Calculated properties

compound  system  method  remark  absolute IR intensity A per cell (E-field perpendicular to the surface) [km/mol]
α-cristobalite SiO2(101) with 4.9 single silanols per nm²  band of the O-H stretch of weakly hydrogen-bonded OH bonded to Si (one mode per cell) at the reacting site before the step O-MoCl4* + H2S → O-MoCl3(SH)* + HCl (earlier: MoCl5 binds at O-H and loses Cl as HCl), 1.6 nm² cell  DFT (PBEsol)  not checked against measurements  21